When N_O near the a-HfO2/a-In3GaZn2O8 interface (site with 2 Hf, 1 In and 1 Zn neighbors in amorphous HfO2, 0.5 Å away from interface 1) is calculated with DFT-HSE06 (remark: one site in one model; a metastable level; includes a wider rearrangement of the stack; not converged with the cell's size; this method missed its lab check; includes rebonding), the vertical level above valence band of amorphous In3GaZn2O8 (charge +3 to +4) is -0.28 eV, the relaxation energy after the vertical transition (charge +3 to +4) is 2.45 eV and the mass-weighted displacement ΔQ between the charge states (+4/+3) is 29.4 amu^½ Å.